DFT results

[r²SCAN] La₃Cu₂Au (space group P3̄m1): volume-normalized absorption cross section of a small nanosphere in water (400–700 nm) = 25 μm²/μm³, volume-normalized absorption cross section of a small nanosphere in water (700–1350 nm) = 7.7 μm²/μm³
[r2SCAN+U+rVV10] VO(SO₄)·6H₂O (space group P1̄): Curie–Weiss temperature = -0.13 K
[r²SCAN] CoRh₅Ga₆ (space group Immm): formation energy = -0.6 eV per atom
[r2SCAN+rVV10] Sr₂BiGaS₅ (space group Cmc2₁): Bi 6s PDOS per atom integrated over occupied states = 2.0, VBM-referenced center of mass of the occupied Bi 6s partial DOS = -9.70 eV, Bi 6p PDOS per atom integrated over occupied states = 2.2, Ga 4s PDOS per atom integrated over occupied states = 1.0, VBM-referenced center of mass of the occupied Ga 4s partial DOS = -7.60 eV, Ga 4p PDOS per atom integrated over occupied states = 1.8
[r²SCAN] Sr₂Pt₂Au (space group Immm): width of the hyperbolic region = 0.00 eV, interband ε_2 averaged over 800–2500 nm = 19
[r2SCAN+rVV10] Y6Si2BiSe3 (space group C2/m): volume-normalized absorption cross section of a small nanosphere in water (400–700 nm) = 14 μm²/μm³, volume-normalized absorption cross section of a small nanosphere in water (700–1350 nm) = 5.3 μm²/μm³
[r2SCAN+U] melilite-type Ba₂MnSi₂O₇: Bader partial charge averaged over Ba sites = 1.65 e, Bader partial charge averaged over Mn sites = 1.51 e, Bader partial charge averaged over Si sites = 3.30 e, Bader partial charge averaged over O sites = -1.63 e
[r2SCAN+rVV10] CrZr₃S₈ (space group R3̄m): nearest-neighbour bond length d(Cr–S) = 2.43 Å, nearest-neighbour bond length d(Zr–S) = 2.55 Å